At the DFT-LDA level, Co2 Ir1 (space group P-3m1) (+1.6% biaxial strain in the (0001) plane) shows an electronic density of states near the Fermi level (within about 0.4 eV) of 1.354 states/eV per atom and a largest on-site spin moment of 1.504 μ_B. According to GGA-PBEsol, Al5 Cu2 Ni2 Si3 (space group Fmm2) (remark: doubtful) has an electronic density of states near the Fermi level (within about 0.4 eV) of 0.282 states/eV per atom. According to r2SCAN+rVV10, Te8 Ti1 W1 Zr2 (space group C2/m) (-4.5% biaxial strain in the (100) plane, other dimensions held) has an electronic density of states near the Fermi level (within about 0.4 eV) of 0.506 states/eV per atom, an energy relative to the unstrained structure of 43.68 meV per atom and a half-trace of the in-plane stress tensor (compression negative) of -5.907 GPa. According to GGA-PBEsol, As2 U1 (space group Pnma) (+1.2% biaxial strain in the (100) plane) has an electronic density of states near the Fermi level (within about 0.4 eV) of 1.911 states/eV per atom, a near-E_F spin polarization of 78.42 %, a largest on-site spin moment of 1.733 μ_B, an energy relative to the unstrained structure of 2.154 meV per atom and a half-trace of the in-plane stress tensor (compression negative) of 1.191 GPa. In experiments on unstrained As2 U1 (tetragonal, P4/nmm), the ordered moment is 1.6 μB (for U, neutron diffraction).